According to r2SCAN meta-GGA, NaSr$_{2}$AlP$_{3}$ [C2/m] has an electron occupation of the 3p subshell per aluminum atom of 1.9, an electron occupation of the 3p subshell per phosphorus atom of 4.5 and a normalized first moment of the occupied P 3p projected density of states about the VBM of -2.30 eV.

At the r2SCAN meta-GGA level, BaAu$_{2}$Ga [Pnma] shows an average volume per atom of 24.4 Å³ per atom.

According to r2SCAN meta-GGA, LaPdAuIn [R3m] has an electron occupation of the 5d subshell per gold atom of 9.6, an occupied Au 5d band center relative to the Fermi level of -4.85 eV, an electron occupation of the 5s subshell per indium atom of 1.2, an occupied In 5s band center relative to the Fermi level of -5.92 eV, an electron occupation of the 5p subshell per indium atom of 2.2 and an occupied In 5p band center relative to the Fermi level of -2.57 eV.

At the HSE06 hybrid DFT level, NaCu$_{2}$ZrCl$_{8}$ [P$\bar{1}$] shows a highest Cu on-site moment magnitude within atom-centered spheres of 0.36 μ_B.

At the r²SCAN+U level, RbCrW$_{2}$O$_{8}$ [P$\bar{3}$m1] shows a Cr-site μ$_{spin}$ magnitude (incl. SOC) of 2.38 μ_B.

According to r²SCAN+U, BaNiCo$_{2}$Cl$_{8}$ [P$\bar{3}$] has a conduction-band effective mass of 14.00 m_0.

According to r²SCAN+rVV10, In$_{4}$SnSe$_{4}$ [Pa$\bar{3}$] has a hydrostatic pressure coefficient of the energy gap of 95.5 meV/GPa, a theoretical dE_g/d ln V of -2.87 eV, a theoretical volume deformation potential of the minimum direct band gap of -2.87 eV and a hydrostatic bulk modulus of 30.0 GPa.

At the r²SCAN+rVV10 level, (H$_{3}$O)UVO$_{6}$ [P2$_{1}$/c] shows a hole mass along the b-axis of 2.6 m_0, an effective mass of holes at 6° to the a-axis of 2.9 m_0 and a hole effective mass at 6° from the c* axis of 8.6 m_0.

According to r2SCAN meta-GGA, Pb$_{2}$PaVO$_{6}$ [P2$_{1}$/c] has an energy above hull (E$_{hull}$) of 111 meV atom⁻¹, a cohesive energy of 5.83 eV per atom, a volumetric mass density of 9.22 g/cm3 and a heat of formation with spin-orbit effects included of -2.406 eV per atom.

At the HSE06 hybrid DFT level, MnSn$_{3}$(PO$_{4}$)$_{4}$ [Pm] shows a highest Mn on-site moment magnitude within atom-centered spheres of 4.23 μ_B.

At the r2SCAN meta-GGA level, TaIrCuAl [F-43m] shows a nearest-neighbour Ir–Al distance of 2.66 Å, a nearest-neighbour Ta–Cu distance of 2.66 Å and a nearest-neighbour Ta–Ir distance of 2.66 Å.

At the r2SCAN meta-GGA level, CaIn$_{5}$ [Cmmm] shows a stiffness coefficient c$_{44}$ of 18.0 GPa, a stiffness coefficient c$_{55}$ of 15.5 GPa and a stiffness coefficient c$_{66}$ of 18.2 GPa.

At the r2SCAN meta-GGA level, Y$_{2}$Ni$_{2}$Sn [Immm] shows a bulk modulus B of 97 GPa.

At the r2SCAN meta-GGA level, MgFeIr$_{4}$Ga$_{2}$ [P4/mmm] shows a principal component of the electric field gradient at the magnesium site of -0.08 ×10²¹ V/m², a (V$_{xx}$ − V$_{yy}$)/V$_{zz}$ at the Mg site of 0.00, a Mg NQCC (absolute value) of 0.407 MHz, a highest Mg NQR frequency of 0.122 MHz, a principal component of the electric field gradient at the iron site of 0.79 ×10²¹ V/m² and a (V$_{xx}$ − V$_{yy}$)/V$_{zz}$ at the Fe site of 0.00.

At the r2SCAN meta-GGA level, LaBiO$_{4}$ [C2/c] shows a m$_{e}$* (3° from [001]) of 0.37 m_0, a b-axis electron effective mass of 0.52 m_0 and an effective electron mass at 3° to the a* axis of 0.55 m_0.

At the r2SCAN meta-GGA level, half-Heusler ScNiBi shows a hydrostatic pressure coefficient of the energy gap of 2.2 meV/GPa, a theoretical dE_g/d ln V of -0.22 eV, a theoretical volume deformation potential of the minimum direct band gap of -2.52 eV and a hydrostatic bulk modulus of 99.3 GPa.